DFT results

compound; symmetry; case; functional; result
CrCo2Ru; I-4m2; -; r2SCAN; density of states within about 0.4 eV of the Fermi level 1.282 states/eV per atom
Sc3TiNiPt; Pmma; 2 + 2 superlattice; AM05; calculated band gap 0.00 eV
cubic Pd3In; Pm-3m, #221; -; HSE06; calculated band gap 0.00 eV
tetragonal ScPtPdZn; I-4m2, #119; -; r2SCAN; calculated band gap 0.00 eV
AlB2-type LuB2; -; -; SCAN; density of states within about 0.4 eV of the Fermi level 0.262 states/eV per atom
Mo2NiPt; Pmm2; 3 + 3 superlattice; r2SCAN; "density 13.12 g/cm³; mean distance to the nearest neighbour 2.630 Å; lattice constant a 2.685 Å; lattice constant b 13.03 Å; lattice constant c 4.836 Å; mean distance from Pt to its 12 nearest neighbours 2.739 Å"
Fe3Co3Pt2; P21/m; 2 + 2 superlattice; PBEsol; "density of states within about 0.4 eV of the Fermi level 1.124 states/eV per atom; spin polarisation near the Fermi level -31.81 %; largest spin moment on one atom 2.589 μB"
tetragonal Pt2Pd2SiGe; P4mm, #99; 1 + 1 superlattice; PET-OMat-S (machine-learned potential); elastic Debye temperature 231.2 K